{"compound": "cubic Ag₄Cu₄BiSb₃", "space_group": "No. 215", "method": "MACE-MPA-0 (machine-learned potential)", "Hill shear modulus [GPa]": 17.96, "VRH Young's modulus [GPa]": 49.51, "max. Γ phonon freq. (computed cell) [cm-1]": 160.9, "AgCuSb–AgCuBi mixing energy (F4̄3m endmembers as reference) [meV/atom]": 0.818, "ν_VRH": 0.379, "vL (polycrystal) [km/s]": 3.293}
{"compound": "Bi2Te2O7", "space_group": "C2/m", "method": "BEEF-vdW", "hole effective mass (harmonic mean over directions) [m_e]": 1.607}
{"compound": "rhombohedral CaCd₂Zn₂Te₅", "space_group": "No. 160", "system": "uniaxial strain ε = -0.75% along [0001]", "method": "RS-DDH", "computed band gap [eV]": 1.6}
{"compound": "Ca3SnS4", "space_group": "P4/mmm", "method": "DFT (PBEsol)", "incompressibility [GPa]": 61}